Simulation summary

dissociation of adsorbed MoO2F2 into adsorbed MoO2F and F on Si-precovered Mo(110) (10.7 Si atoms per nm²), simulation cell of 1.12 nm² in the surface plane
functional: harmonic transition-state theory on rev-vdW-DF2
remark: this method missed its lab check on clean surfaces' barriers; the surface itself rearranges; an adsorbed state may be short-lived; no saddle, as the path falls straight to the products; may be too fast, as any rise to the separated fragments isn't counted
lg(k_fwd/s⁻¹) at 200 °C: 12.1
lg(k_fwd/s⁻¹) at 300 °C: 12.2
lg(k_fwd/s⁻¹) at 400 °C: 12.3

HfSiO4 (I41/amd), Al on Si's site next to Si on Hf's site, charge 0, spin 1/2, about C1 symmetry, nucleus: Al with 4 O at 1.73 to 1.87 Å, part of the defect, 1.87 Å from the atom with the most spin
functional: HSE06
remark: a lower, rearranged state exists
N↑ − N↓ in the atom's Voronoi cell: -0.002 electrons
s-projected spin magnetization within the atom's PAW sphere: -0.001 electrons
p-orbital spin population in the atom's PAW sphere: -0.003 electrons
d-orbital spin population in the atom's PAW sphere: 0.001 electrons

amorphous ZrSiO4 network, reaction Zr-O + NH3 → Zr-NH2 + H-O of one molecule with one Zr-O bond, one typical site: 2.24 Å bond, attacked Zr with 6 O neighbors, leaving O with 1 Si and 2 Zr neighbors, angles to the bond 106° and 129°
functional: r2SCAN on r2SCAN+rVV10 geometries
remark: barely checked against measurements; a learned potential made the glass; other bonds change too; probably about 0.2 eV too low, to judge by coupled cluster on molecules; the search is unsure in glasses with a metal; includes the molecule's move from another atom, where it may react more easily; the attacked bond doesn't fully break
activation energy relative to the molecule's lowest-energy state next to the bond: 3.58 eV

In-Ga-O in the amorphous phase (In:Ga at. ratio 1:2), O atom (bonded to 1 In and 2 Ga; 3.98 Å from the defect) at an O vacancy holding two H (charge 0; as two H on metals; the missing O was bonded to 2 In and 1 Ga; nearest metals Ga at 1.9 Å, Ga at 2.7 Å, In at 2.9 Å, Ga at 3.2 Å and In at 3.3 Å)
functional: HSE06 on r2SCAN geometries
remark: such values missed their lab check; a learned potential made the glass
¹⁷O quadrupole coupling constant (C_Q): 6.13 MHz